DFT results

HSE06 gives Sr2Sb (No. 139) a calculated band gap of 0.0 eV.

r2SCAN+rVV10 predicts that RbCaHF2 (No. 123) has a volume of 17 Å³/atom.